chalcopyrite AgAlS2 [I-42d], Hf substituting for Ag, 1 in 8
functional: mBEEF
total spin magnetic moment of the cell: 2.925 μB
largest local spin magnetic moment μ_spin: 1.289 μB

CaPdIn5 [P4/mmm], neutral Pd vacancy, 28-atom cell, from the pure elements
functional: rev-vdW-DF2
remark: doubtful: it includes the strain energy of another functional's geometry
E_f: 1.58 eV

h-LiMnBO₃, point defect Pb_Li, substitution level 1/6
functional: HSE
remark: not the ground state; doubtful
calculated largest eigenvalue gap in the neighborhood of the Fermi level: 1.803 eV

Hf₄SnAsN₂ [#187], neutral point defect V_Hf (site 2 of 2), 32-atom cell, μi = μi(pure element)
functional: r²SCAN
remark: doubtful
E_f: 1.58 eV

CsHO [#62]
functional: LDA
remark: doubtful: it includes the strain energy of another functional's geometry
heat of formation: -1.54 eV atom⁻¹
measured: CsHO (Cmcm): formation enthalpy -416.2 kJ/mol (298.15 K)

Ta₂W₂Se₇Te [#6], neutral point defect Seᵢ, 24-atom cell, μi = μi(pure element)
functional: OFR2
remark: doubtful: it includes the strain energy of another functional's geometry
E_f: 2.11 eV

Ba4SrCa3Te8 [R-3m]
functional: PET-MAD-S 1.6 (machine-learned potential)
heat of formation: -2.05 eV atom⁻¹

Zr₄CoGa [#124], (101) facet, 6.2 Å thick film
functional: PET-OMat-S (machine-learned potential)
surface energy per unit area: 1.55 J m-2

NiCu₃ [#139], neutral point defect Cu_Ni, 32-atom supercell
functional: HSE
average DOS within approximately ±0.4 eV of the Fermi level: 0.273 states/eV per atom

Zr₂Si [#139], (100) facet, 9.7 Å thick film
functional: rVV10
average DOS within approximately ±0.2 eV of the Fermi level: 1.058 states/eV per atom

InAlPAs [#115], neutral point defect Al_P, 32-atom cell, μi = μi(pure element)
functional: PET-OMAD-S+D3(BJ) (machine-learned potential)
E_f: 3.25 eV

alpha-Co₂Si
functional: GGA-PBEsol
average DOS within approximately ±0.4 eV of the Fermi level: 0.993 states/eV per atom
spin polarization near the Fermi level: -3.83 %
largest local spin magnetic moment μ_spin: 0.291 μB

CaLa₂HfO₆ [#14], (010) facet, 6.0 Å thick film
functional: HISS+SOC
ionization energy: 6.46 eV

La₅NO₂S₄ [#2], point defect Si_N, substitution level 1/4
functional: r2SCAN+D3(BJ)-ATM
total spin magnetic moment of the cell: 1 μB
largest local spin magnetic moment μ_spin: 0.388 μB

Ga₂Si₂O₇ [#12], (110) facet, 14.5 Å thick film
functional: TM
ionization energy: 7.90 eV

ZrS₂, film with its surfaces parallel to the (001) planes, with a thickness of about 13 Å
functional: HISS+SOC
ionization energy: 6.78 eV

CaV₂B₆ [#71]
functional: GGA-PBEsol
average DOS within approximately ±0.4 eV of the Fermi level: 0.295 states/eV per atom
G_VRH: 170.9 GPa
polycrystalline Young's modulus (Hill): 402.8 GPa
highest Γ-point phonon frequency of the simulation cell: 892.2 1/cm
Hill-averaged Poisson ratio: 0.178
polycrystalline longitudinal elastic wave velocity vl: 10.43 km s⁻¹

MgLa2ZrO6 [P21/c]
functional: r2SCAN+D3(BJ)-ATM
calculated largest eigenvalue gap in the neighborhood of the Fermi level: 4.801 eV
calculated gap between the highest occupied and lowest unoccupied levels: 4.801 eV

A15 Nb₃In, point defect Hf_Nb, substitution level 1/24
functional: r2SCAN+SOC
remark: doubtful: the cells may differ in a second way, such as a distortion that only some of them made, so their differences needn't come from the stated change
average DOS within approximately ±0.4 eV of the Fermi level: 1.136 states/eV per atom

tetragonal YC2 [I4/mmm], Nb substituting for Y, 1 in 8
functional: r²SCAN
a: 3.621 angstrom
unit cell dimension c: 6.129 angstrom
average nearest-neighbor distance at the 10-coordinate dopant site: 2.489 angstrom
change in cell volume per atom: -3.829 %

Rb₄K₄Ag₄AsP₃ [#8]
functional: HSE
mass density: 3.705 g cm⁻³
mean nearest-neighbor separation: 2.945 angstrom
a: 12.69 angstrom
lattice parameter b: 12.23 angstrom
unit cell dimension c: 7.884 angstrom
conventional unit cell angle β: 126.4 degrees

Au2BrI [P42cm], sheet, 1 layer
functional: r2SCAN+D3(BJ)
remark: doubtful
electron affinity χ: 2.92 eV

YPdAl₅ [#123], neutral point defect V_Al (12-fold site), 28-atom cell, μi = μi(pure element)
functional: mBEEF
remark: doubtful: it includes the strain energy of another functional's geometry
E_f: 1.49 eV

Cd4FeOTe3Se [P1]
functional: GGA-PBEsol
heat of formation: -0.36 eV atom⁻¹